Calculated properties

HSE06 ΔSCF on r2SCAN+rVV10 geometries run on α-Al₂O₃ with a hydroxylated (1-102) facet carrying terminal OH at 4.1 nm⁻² and bridged OH at 4.1 nm⁻², C atom (in C2H6Al; bonded to 3 H and Al, and to Al of the surface) of reacted AlMe3 (split into C2H6Al (on Al and O) and CH3 (on Al)), θ = 0.82 nm⁻² (remark: not checked against measurements; other products may be lower) finished: C 1s core-level shift with respect to C bound to 3 H and Al in gaseous TMA = -0.64 eV